DFT results

r2SCAN ΔSCF on r2SCAN+rVV10 geometries run on hydroxylated α-cristobalite SiO2(101) (single silanols, 4.9 OH/nm²), N atom (in C7H11NZr; bonded to 2 C and Zr; accepting an H bond from O) of the adsorbed product of the step O-Zr(C5H5)(NMe2)2* + H → O-Zr(C5H5)(NMe2)* + HNMe2 (earlier: ZrCp(NMe2)3 binds at O-H and loses NMe2 as HNMe2), adsorbed at a surface density of 0.61 × 10¹⁴ per cm² (remark: not checked against measurements; the product may have lower forms) finished: N 1s CLS relative to gas-phase ZrCp(NMe2)3 reference (N bonded to 2 C and Zr, mean over 3 atoms) = 0.12 eV, initial-state part of the N 1s shift (relative to N bonded to 2 C and Zr in gaseous ZrCp(NMe2)3, a mean over 3 such atoms) = 0.59 eV, final-state (screening) part of the N 1s shift (relative to N bonded to 2 C and Zr in gaseous ZrCp(NMe2)3, a mean over 3 such atoms) = -0.47 eV
RPBE ΔSCF on r2SCAN+rVV10 geometries run on bare Pd(111), N atom (bonded to 2 C and Si, and to Pd of the surface; one of 2 alike) of intact adsorbed SiMe2(NMe2)2, coverage 0.95 per nm² (remark: not checked against measurements) finished: vacuum-referenced N 1s binding-energy shift (work function of the adsorbate-free surface added) vs. gas-phase SiMe2(NMe2)2 (N bonded to 2 C and Si) = 0.61 eV